Calculated properties

Calculations on ZrTiO3 [Pca21] with r2SCAN+U yield a largest atomic moment of 0.82 μB and a magnetisation of 0.00 T.

Calculations on CoGaGe2 [Cmcm] with r2SCAN meta-GGA yield a density of 6.90 g/cm³, an energy above competing phases of 255 meV/atom, a cohesive energy of 3.68 eV/atom and a states at Fermi level of 0.41 per eV per atom.

Calculations on Zr4TaNbN6 [P-62m] with r2SCAN meta-GGA yield a formation energy of -1.57 eV/atom.

Calculations on BaFe2O3(OH)2·9H2O [P-1] with r2SCAN+rVV10 yield a largest atomic moment of 3.52 μB, a magnetisation of 0.00 T and a lead of parallel spins over the best other order of -344 meV per magnetic atom.

Calculations on Ba2CaMnSe4 [P21/m] with r2SCAN meta-GGA yield a formation energy of -2.02 eV/atom.

Calculations on Pd2MnIn [Fm-3m] with r2SCAN meta-GGA yield a formation energy of -0.56 eV/atom.

With r2SCAN meta-GGA, we obtain for Ir2AsO5 [Pnma] a volume of 11.5 Å³/atom.

With r2SCAN meta-GGA, we obtain for Ba2Sb2Te5 [P21212] a density of 5.62 g/cm³, an energy above competing phases of 16 meV/atom and a cohesive energy of 3.28 eV/atom.

With r2SCAN meta-GGA, we obtain for Ga2GeO5 [Pnnm] a density of 4.93 g/cm³, an energy above competing phases of 14 meV/atom and a cohesive energy of 4.94 eV/atom. As measured, it has a density of 4.98 g/cm³.

Calculations on Al2Te2S [Cc] with r2SCAN+rVV10 yield a density of 3.92 g/cm³, an energy above competing phases of 40 meV/atom and a cohesive energy of 3.85 eV/atom.

Calculations on the (100) surface plane of KClF4 (potassium tetrafluorochlorate(III)) [I4/mcm] with r2SCAN meta-GGA yield an ionization energy of 7.72 eV.

With an independent-particle absorption spectrum (r2SCAN, shifted to G0W0's gap), we obtain for NaScGeS4 [C2/m] (gap: G0W0, wavelength: 589, thickness: 500) a computed height of the onset of absorption above the band gap of 0.09 eV, a refractive index at 589 nm of 2.25 and a birefringence at 589 nm of 0.212.